formula & space group & system & method & remark & result \\
\hline
PtRhNiAl3 & I4/mmm, No. 139 & - & SevenNet-0 (machine-learned potential) & - & isotropic shear modulus μ (Hill approximation) 27.76 GPa; E_VRH 76.91 GPa; maximum zone-centre vibrational frequency of the computational cell 335.1 cm⁻¹; Poisson's ratio (Hill) 0.385; longitudinal wave speed cL in a polycrystal 4.070 km/s; shear sound speed (polycrystalline) 1.759 km/s \\
Mg4As3 & I-43d, No. 220 & - & DFT (LDA) & - & density of electronic states g(E) within roughly 0.4 eV on either side of the Fermi level 0.498 states/eV per atom \\
La3Au4Sn2 & C2/m & (010) surface, 4.7 Å film & hybrid DFT (HSE06) & doubtful: it includes the strain energy of another functional's geometry & specific surface energy 1.01 J m⁻² \\
ordered Cd0.6Zn0.4S & Imm2, No. 44 & (100) surface plane, 5.9 Å film & DFT (LDA) & - & IP 5.97 eV \\